Crystal, Space group, System, Functional, Remark, Result, measured
Mg₂Nb₂O₇, "P1̄, triclinic", -, DFT (PBEsol), -, calculated largest gap near EF 3.386 eV; calculated E_gap (HOMO-LUMO) 3.386 eV, -
V₁₂RuGe₃, "Pmmm, orthorhombic", -, r2SCAN meta-GGA, -, mean density of states in a window of roughly ±0.4 eV centred on EF 0.936 states/eV per atom, -
NbRh₅, "Cmmm, orthorhombic", "(100) surface, 7.7 Å film", v2-sregTM, -, mean density of states in a window of roughly ±0.2 eV centred on EF 1.322 states/eV per atom, -
Ba₄As, "R3̄m, rhombohedral", "Sr_Ba (12-fold site), 1 in 28", r2SCAN+SOC, doubtful: it includes the strain energy of another functional's geometry, ΔE_sub -0.05 eV, -
InI₂, "Pnna, orthorhombic", "(001) surface, 16.6 Å film", AM05, -, conduction band minimum below the vacuum level 3.98 eV, -
orthorhombic LaTiO3, Pnma, "(100) surface, 8.4 Å film", HSE06 hybrid DFT, doubtful: it includes the strain energy of another functional's geometry, surface energy σ 1.01 J/m^2, -
Y₄Ni₂InSn₄, "P1̄, triclinic", "V_Y⁰ (16-fold site), 33-atom cell", r2SCAN meta-GGA, -, mean outward relaxation of the nearest neighbours around the defect -0.023 angstrom; maximum host-atom displacement 0.171 angstrom, -
BaUO4, Pbcm, -, DFT (PBEsol), -, enthalpy of formation -3.23 eV per atom, formation enthalpy -1988.2 kJ/mol (298 K)
h-W₂N₃, -, "C_N (3-fold site), 1 in 24", optB88-vdW, -, mean density of states in a window of roughly ±0.4 eV centred on EF 0.400 states/eV per atom, -
Sr₂CuO₂Cl₂, "I4/mmm, tetragonal", "S_Cl, 1 in 10", BEEF-vdW, -, mean density of states in a window of roughly ±0.4 eV centred on EF 0.167 states/eV per atom, -
Ba₂Au₄Zn₃Ga, "P4̄m2, tetragonal", "Au_Zn⁰ (5-fold site), 30-atom cell", DFT (PBEsol), -, mean density of states in a window of roughly ±0.4 eV centred on EF 0.457 states/eV per atom, -
Cs3Cl2Br, P-3m1, -, HSE06 hybrid DFT, -, calculated E_gap 5.65 eV, -
AgGa₆, "P4/mmm, tetragonal", -, DFT-LDA, -, mean density of states in a window of roughly ±0.4 eV centred on EF 0.363 states/eV per atom, -
LiFePb₂O₆, -, "thin (010)-oriented layer, about 8 Å thick (on the ordered crystal's own axes), with Zr for the outermost Pb", BEEF-vdW, -, work function φ 5.35 eV, -
PdPtSb2, P-3m1, "neutral Pd-on-Sb antisite, 36-atom cell", rMS-RPBEl, -, mean density of states in a window of roughly ±0.4 eV centred on EF 0.496 states/eV per atom, -
GeO, "Pmn2₁, orthorhombic", "nanosheet, 1 layer", r2SCAN+rVV10, -, valence band maximum below the vacuum level 6.15 eV, -
Ag₃Br₂Cl₂, "P1̄, triclinic", -, vdW-DF2, -, θD^el 120.2 K, -
Co2AgCu, R3m, -, r2SCAN+rVV10, -, net magnetic moment μ 0.92 μ_B/atom, -
Zn₂SnGeN₄, "Pmn2₁, orthorhombic", -, HSE06 hybrid DFT, -, optical absorption threshold at 10 per micron 3.356 eV; power reflection coefficient at 589 nm 19.32 %; 589 nm refractive index 2.567; imaginary refractive index (589 nm) 0.051; 193 nm refractive index 2.861; imaginary refractive index (193 nm) 1.041, -
RhNiP, "P4/nmm, tetragonal", "Au_Ni, 1 in 8", r2SCAN+rVV10, -, ΔE_sub 3.07 eV, -
Rh2Co5, R-3m, "(11-20) surface, 6.4 Å film", SevenNet-l3i5 (machine-learned potential), -, surface energy σ 2.40 J/m^2, -
hcp Sn, -, "(0001) surface, 5.3 Å film", DFT (PBEsol), -, surface energy σ 0.34 J/m^2, "Sn (I41/amd): mean surface energy 0.673 J/m² (at melting point, in vacuum, zero creep)"
Mg₂Cd₃HgTe₆, "P4̄m2, tetragonal", "Mgᵢ⁰, 24-atom cell", r2SCAN+rVV10, -, calculated largest gap near EF 0.219 eV; calculated E_gap (HOMO-LUMO) 0.219 eV, -
BaAg₂AlSe₄, "I222, orthorhombic", "(100) surface, 10.4 Å film", r2SCAN meta-GGA, -, average nearest-neighbor distance 2.555 angstrom; shortest nearest-neighbor distance 2.375 angstrom, -
Ta₂MoPd, "P4/mmm, tetragonal", "(110) surface, 6.9 Å film", HSEsol, doubtful, mean density of states in a window of roughly ±0.2 eV centred on EF 0.502 states/eV per atom, -
Hf6GaBi2, P-62m, -, r2SCAN meta-GGA, -, a-axis lattice constant 7.595 angstrom; cell length c 3.953 angstrom; D_calc 13.11 g/cm³; average nearest-neighbor distance 2.836 angstrom; mean interatomic distance between hafnium and its 11 nearest neighbouring atoms 3.143 angstrom, -
AlSb, "Cm, monoclinic", "(010) surface, 9.6 Å film", PET-MAD-S 1.6 (machine-learned potential), -, surface energy σ 0.20 J/m^2, -
delta-Pd₂Al₃, -, "In_Pd, 1 in 18", DFT (PBEsol), -, mean density of states in a window of roughly ±0.4 eV centred on EF 0.224 states/eV per atom, -
Ti₃Rh₂NiGaAl₂, "Amm2, orthorhombic", -, DFT-LDA, doubtful: it includes the strain energy of another functional's geometry, enthalpy of formation -0.74 eV per atom, -
RhPt₂Bi₄, "C2/m, monoclinic", "(001) surface, 12.1 Å film", PET-MAD-S 1.6 (machine-learned potential), -, surface energy σ 1.08 J/m^2, -
Hf2ZnC, R-3m, "neutral Hf vacancy, 28-atom cell, from the pure elements", r2SCAN+SOC, doubtful: it includes the strain energy of another functional's geometry, ΔEf 4.97 eV, -
Pt₂Pd₂Sn, "C2/m, monoclinic", "(001) surface, 13.3 Å film", r2SCAN meta-GGA, -, mean density of states in a window of roughly ±0.2 eV centred on EF 0.674 states/eV per atom, -